Simulation summary

According to optB88-vdW, Zr3Ti3C4 (P3m1) (remark: doubtful) has a N(E) within ~0.2 eV of E_F of 0.257 states/eV per atom.
According to GGA-PBE, W6PtAl (Pm-3) has an a-axis lattice constant of 5.021 Å, a ρ of 17.38 g/cm^3, an average nearest-neighbor distance of 2.559 Å, a smallest first-neighbour distance of tungsten of 2.477 Å and a longest W bond length in the first coordination shell of 3.075 Å.
According to GGA-PBEsol, Co3NiSi8 (Cmmm) (pressurized to 15 GPa) has a calculated band gap of 0.00 eV.
At the LDA level, AlTa3Co8 (P3m1) (remark: doubtful) shows a total magnetic moment per atom of 0.04 Bohr magnetons per atom.
According to PBE+SOC, BaY2Zr (P-6m2) has a N(E) within ~0.2 eV of E_F of 1.338 states/eV per atom.
According to GFN1-xTB (tight binding), Si2CGe (P3m1) has a N(E) within ~0.4 eV of E_F of 0.102 states/eV per atom.
At the r²SCAN level, NaCl-type strontium monotelluride ((001) plane strained biaxially by +0.8%) (remark: without LO-TO splitting) shows a highest Γ-point phonon frequency of 120 cm-1.
According to r²SCAN, FeCo2NiB4 (Pm) (remark: doubtful: it includes the strain energy of another functional's geometry) has a formation enthalpy of -0.26 eV per atom.